## Zr2Ta2AlC3 (space group P3m1), point defect Ge_C (site 4 of 6), sublattice concentration 1/24
PBEsol results
substitution energy: 3.87 eV

## Hf5AlSn2 (space group C2/c), point defect Sn_Al^0, pure-element reservoirs, 32-atom supercell
PET-OMat-S (machine-learned potential) results
formation energy: -0.02 eV

## Cs2TiBr5I (space group I4mm), (100) slab, 3.8 Å slab
HSE06 results
mean distance to the nearest neighbour: 2.789 Å
distance between the film's outermost nuclei: 3.558 Å
shortest distance between two atoms: 2.493 Å

## CoAuSn4 (space group R-3m), (10-10) surface, 7.7 Å film
HSE06 results
work function: 4.46 eV

## Y3ScO6 (space group R-3), P substituting for O (site 2 of 2), 1 in 24
evGW0@r2SCAN results
theoretical widest gap near the Fermi level: 2.732 eV
theoretical gap between filled and empty levels: 2.242 eV

## Nb4Mo3Cr (space group P4/mmm), point defect Zr_Nb (8-fold site), sublattice concentration 1/16
SevenNet-0 (machine-learned potential) results
substitution energy: 0.32 eV

## Rb2AgNbS4, thin film exposing the (010) face, ca. 14 Å thick
HISS+SOC results
theoretical band gap: 2.92 eV

## Ti4CN3 (space group P2/c), (010) surface, 12.0 Å film
HSE06 results
density of states within about 0.2 eV of the Fermi level: 0.276 states/eV per atom